[r2SCAN+rVV10 shifted to the HSE06 gap] tetragonal KRb2HTe (space group P4/mmm): refractive index at 589 nm (across c) = 2.05, refractive index at 589 nm (along c) = 2.02
[r2SCAN] tetragonal Zr4HfGe4 (space group P41212): electrons per atom (filled shells, Ge 4p) = 3.0, band centre from the Fermi level (filled shells, Ge 4p) = -2.97 eV
[r2SCAN+rVV10] monoclinic Mg2CuRb3Cl9 (space group C2/m): mean electron effective mass = 4.60 m_e
[r2SCAN] Co3Al3Si (space group R-3m): volume = 12.4 Å³/atom
[r2SCAN] hexagonal Sn3Ir2 (space group P63/mmc): mean Bader charge (Ir) = -1.15 e, mean Bader charge (Sn) = 0.77 e
[r2SCAN] monoclinic RuYGeSi (space group P21/m): colour CIELAB (L*) = 71, colour CIELAB (a*) = -1, colour CIELAB (b*) = -2, colour CIELAB (C*) = 2
[r2SCAN+rVV10] triclinic C6H4Cl5NSTe2 (space group P-1): mean Bader basin volume (C) = 10.7 Å³, mean Bader basin volume (H) = 6.1 Å³, mean Bader basin volume (N) = 13.7 Å³, mean Bader basin volume (Te) = 23.0 Å³, mean Bader basin volume (S) = 25.1 Å³, mean Bader basin volume (Cl) = 31.9 Å³
[r2SCAN+U] ZnCoF4 (space group C2/c): quadrupole coupling size (Co) = 65.3 MHz, highest NQR line (Co) = 13.7 MHz
[r2SCAN with spin–orbit coupling] AlGeP (space group P3m1): r2SCAN gap with the coupling = 0.92 eV
[r2SCAN] orthorhombic Ga3Au2Pd (space group Pmc21): elastic constant (C44) = 37.4 GPa, elastic constant (C55) = 57.0 GPa, elastic constant (C66) = 65.1 GPa
[r2SCAN] LaRhCuGaSn (space group P4/nmm): field gradient Vzz (La) = 0.60 ×10²¹ V/m², field gradient's asymmetry (La) = 0.00, quadrupole coupling size (La) = 2.99 MHz, highest NQR line (La) = 0.640 MHz, field gradient Vzz (Rh) = -3.40 ×10²¹ V/m², field gradient's asymmetry (Rh) = 0.00
[r2SCAN] orthorhombic Ga5Cu2Ba (space group Immm): states at the Fermi level = 0.33 per eV per atom
[HSE06] orthorhombic Al2BaTe2Se2 (space group Cccm): theoretical least direct gap = 3.38 eV, theoretical band gap with spin-orbit coupling = 2.78 eV, theoretical least direct gap with spin-orbit coupling = 3.35 eV
[r2SCAN] monoclinic In2Ni4LaCa2 (space group C2/m): mean Bader charge (Ca) = 1.31 e, mean Bader charge (La) = 1.36 e, mean Bader charge (Ni) = -0.80 e, mean Bader charge (In) = -0.39 e
[r2SCAN] ScCr6P4 (space group P-6m2): field gradient Vzz (Sc) = -0.70 ×10²¹ V/m², field gradient's asymmetry (Sc) = 0.76, quadrupole coupling size (Sc) = 3.71 MHz, highest NQR line (Sc) = 0.746 MHz
[r2SCAN] tetragonal YLaS2F2 (space group P4mm): electron density of states mass = 0.51 m_e, effective density of conduction states at 300 K = 9.1e+18 per cm³, distance to the next conduction band = 1.41 eV, hole mass = 1.4 m_e, hole density of states mass = 3.3 m_e, effective density of valence states at 300 K = 1.5e+20 per cm³